Simulation summary

With r2SCAN, we obtain for W replacing Ag in γ-CuTi-type TiAg (1 in 16) a lattice constant a of 2.905 Å, a lattice constant c of 8.098 Å, a mean distance from the doped site to its 12 nearest neighbours of 2.895 Å and a change in volume per atom of -0.301 %.
Calculations on a neutral Pt vacancy (12-fold site) in Pt5AlSi (P4/mmm) (28-atom cell, from the pure elements) with HSE06 (remark: doubtful: it includes the strain energy of another functional's geometry) yield a formation energy of 1.45 eV.